With PET-OMat-S (machine-learned potential), we obtain for the Pd-Ni compound PdNi3 [R-3m, #166] a volume of 12.1 Å³/atom.
With PET-OMat-S (machine-learned potential), we obtain for the Ru-Ir-Co compound Ru5Ir6Co [Immm, #71] a volume of 13.9 Å³/atom.
Calculations on cadmium mercury telluride (Cd2HgTe3) [Pmn21, #31] with DFT (PBEsol) yield a volume of 34.3 Å³/atom.
With PET-MAD-S 1.6 (machine-learned potential), we obtain for the Mg-Pd-Au compound Mg4Pd5Au [P4/mmm, #123] a volume of 15.8 Å³/atom.
With DFT (PBEsol), we obtain for Cu4CoSn2S7 [C2] (remark: not the ground state) a volume of 19.0 Å³/atom.
Calculations on K2CaSn2S4 [C2/m] with DFT (r2SCAN) yield a volume of 30.9 Å³/atom.
Calculations on the Ta-W-Ir compound TaW4Ir5 [P4/mmm, #123] with DFT (r2SCAN) yield a volume of 15.1 Å³/atom.
With hybrid DFT (HSE06), we obtain for LuLi4Ag [P6/mmm] a volume of 19.7 Å³/atom.
With DFT (r2SCAN), we obtain for tantalum iron silicide (TaFeSi) [Pnma, #62] a volume of 13.2 Å³/atom.
Calculations on the Co-Cu compound CoCu3 [C2/m, #12] with DFT (r2SCAN) yield a volume of 11.4 Å³/atom.
With DFT (PBEsol), we obtain for Mn2Li3NaBr4Cl4 [Pm, #6] a volume of 22.2 Å³/atom.
Calculations on Pb3CdSSeTe2 [Fmmm, #69] with DFT (r2SCAN) yield a volume of 31.4 Å³/atom.